DFT results

crystal	method	calculated Eg (mBJ) [eV]	lab value
spinel Y2MgTe4	mBJ	1.29	-
zinc blende ZnS	mBJ	3.67	band gap 3.6 eV (sphalerite)